Computed values

| formula | space group | case | theory | remark | overall reaction energy, normalized per atom removed [eV] |
|---|---|---|---|---|---|
| HfF4(100) | - | reaction Hf* + 4 F* + 2 H2O(g) → Hf vacancy + HfF2(OH)2(g) + 2 HF(g) at a top Hf atom (originally bonded to 6 F), 1.52 nm² cell | HSE06-D3(BJ)//r2SCAN+rVV10 | r2SCAN+rVV10 missed its lab check on which materials etch | 4.18 |
| (111) CdF2 surface | - | reaction Cd* + 2 F* + 2 pyridine(g) → Cd vacancy + CdF2(py)2(g) (py = pyridine) at a top Cd atom (originally bonded to 7 F), 1.50 nm² cell | RPBE//r2SCAN+rVV10 | not checked against measurements | 1.31 |
| (001) SnF4 surface | - | reaction Sn* + 4 F* + 2 NH3(g) → Sn vacancy + SnF2(NH2)2(g) + 2 HF(g) at a top Sn atom (originally bonded to 6 F), 1.65 nm² cell | HSE06-D3(BJ)//r2SCAN+rVV10 | r2SCAN+rVV10 missed its lab check on which materials etch | 4.65 |
| fluorinated monoclinic ZrO2(-111), with 18.0 F per nm² | - | reaction Zr* + 4 F* + 2 NH3(g) → Zr vacancy + ZrF2(NH2)2(g) + 2 HF(g) at a top Zr atom (originally bonded to 6 F; already out on the surface, 6.4 Å from its lattice site), in a rebuilt form of the surface, 1.33 nm² cell | r2SCAN+rVV10 | this method missed its lab check on which materials etch; the surface has many rebuilt forms, and lower ones may exist; the surface is metastable, as it has a lower form | 5.08 |
| solid MnCl2 | R-3m | etch reaction MnCl2(s) + 2 NMe3(g) → MnCl2(NMe3)2(g) | RPBE//r2SCAN+rVV10 | only r2SCAN+rVV10 has a lab check's verdict | -0.33 |
| (111) CaF2 surface | - | reaction Ca* + 2 F* + 2 Zn(C2H5)2(g) → Ca vacancy + Ca(C2H5)2(g) + 2 ZnF(C2H5)(g) at a top Ca atom (originally bonded to 7 F), 1.52 nm² cell | RPBE//r2SCAN+rVV10 | r2SCAN+rVV10 missed its lab check on which materials etch | 7.95 |
| amorphous HfF4 | - | reaction Hf* + 4 F* + 3 Ga(NMe2)3(g) → Hf vacancy + HfF(NMe2)3(g) + 3 GaF(NMe2)2(g) at a top Hf atom (originally bonded to 6 F), 1.39 nm² cell | rev-vdW-DF2//r2SCAN+rVV10 | r2SCAN+rVV10 missed its lab check on which materials etch; one site of one small amorphous model | 3.45 |
| solid SrF2 | Fm-3m | etch reaction SrF2(s) + 2 CH3OH(g) → Sr(OCH3)2(g) + 2 HF(g) | HSE06-D3(BJ)//r2SCAN+rVV10 | only r2SCAN+rVV10 has a lab check's verdict | 5.94 |
| solid Cu2O | Pn-3m | etch reaction 1/2 Cu2O(s) + HCl(g) + pyridine(g) → CuCl(py)(g) + 0.5 H2O(g) (py = pyridine) | HSE06-D3(BJ)//r2SCAN+rVV10 | only r2SCAN+rVV10 has a lab check's verdict | -0.37 |
| α-phase PdCl2(110) | - | reaction Pd* + 2 Cl* + CF3COOH(g) → Pd vacancy + PdCl(CF3COO)(g) + HCl(g) at a top Pd atom (originally bonded to 4 Cl), 1.55 nm² cell | rev-vdW-DF2//r2SCAN+rVV10 | r2SCAN+rVV10 missed its lab check on which materials etch | 4.76 |
| β-ZrF4(100) with one added ZrF4 unit | - | reaction Zr* + 4 F* + 2 NH3(g) → ZrF2(NH2)2(g) + 2 HF(g) at the added Zr atom (originally bonded to 6 F), 1.54 nm² cell | ωB97M-V//r2SCAN+rVV10 | r2SCAN+rVV10 missed its lab check on which materials etch | 4.51 |
| fluorinated (-111) surface of monoclinic HfO2 with 18.3 F atoms per nm² | - | reaction Hf* + 4 F* + en(g) → Hf vacancy + HfF4(en)(g) (en = ethylenediamine) at a top Hf atom (originally bonded to 6 F; already out on the surface, 6.3 Å from its lattice site), in a rebuilt form of the surface, 1.31 nm² cell | HSE06-D3(BJ)//r2SCAN+rVV10 | not checked against measurements; the surface has many rebuilt forms, and lower ones may exist; the surface is metastable, as it has a lower form | 0.59 |